Simulation summary

Compound & Theory & Remark & Solute segregation energy from the preferred site in bulk ruthenium (negative for binding) [eV] \\
\hline
C diffusing along the (11-22)[1-100] STGB of hcp Ru & DFT (r2SCAN) & this method missed its lab check & -0.87 \\